Simulation summary

indium impurity at the CSL Σ5 (310)[001] symmetric tilt boundary in fcc rhodium, lowest-energy site, one solute atom per 0.91 nm² by r2SCAN -> d_min(In-Rh) at the In solute 2.72 angstrom, net Bader charge of the In solute 0.82 e, In solute Voronoi volume 17.1 Å³